Simulation summary

Q: What does DFT-PBEsol give for ordered Sc0.25Ga0.25Al0.5N [P2/m, #10]?
A: The formation energy is -1.21 eV per atom.

Q: What does PBE+D3(BJ) give for vanadium trifluoride oxide [Pnc2, #30]?
A: The formation energy is -2.49 eV per atom.

Task: estimate the PW91 result for TaWMo [P3m1, #156].
Answer: formation energy -0.10 eV per atom

Task: estimate the DFT-PBE result for V7Cr3Si6 [P-62m, #189].
Answer: formation energy -0.42 eV per atom